Simulation summary

Formula, Space group, System, Method, Remark, Result
ordered Hg0.5Zn0.5S, R3m, "Sb_Zn, 1 in 7", revTPSS, doubtful: it includes the strain energy of another functional's geometry, substitutional energy 2.37 eV
WMo2, C2/m, -, r2SCAN, -, a 9.475 Å; unit cell dimension b 4.461 Å; c 5.469 Å; β (conventional cell) 125.2 deg
HfTi3CN, Amm2, "neutral V_Hf, 24-atom cell", PBEsol, -, average outward displacement of the defect's nearest neighbors 0.042 Å; largest displacement of a host atom 0.102 Å
ordered Zr0.5Ti0.5N, R-3m, "B_N (next to 3 Ti and 3 Zr), 1 in 16", LDA, -, electronic density of states near the Fermi level (within about 0.4 eV) 0.337 states/eV per atom